Simulation summary

- the reaction Si3H8* → SiH3SiH2* + SiH3* on Co/Si-terminated CoSi(100) precovered with 8.5 Cl per nm², 1.17 nm² cell: r2SCAN+rVV10//rev-vdW-DF2 (remark: the same calculation in rev-vdW-DF2 missed its lab check on clean surfaces' barriers; the surface itself rearranges; the energy of spin polarization is rev-vdW-DF2's; no saddle, and the path may rise further; the slab's lower magnetic state isn't used) E_max(proposed path) − E(gas-phase reactant) 2.62 eV
- SiFI3* → SiFI2* + I* on the Ni/Si-terminated NiSi(010) surface (lattice parameters b < a < c): r2SCAN+rVV10//rev-vdW-DF2 (remark: the same calculation in rev-vdW-DF2 missed its lab check; it probably has a faster way to split; no saddle, as the path falls straight to the products; a reactant or product has no intact minimum) E_max(proposed path) − E(gas-phase reactant) -1.29 eV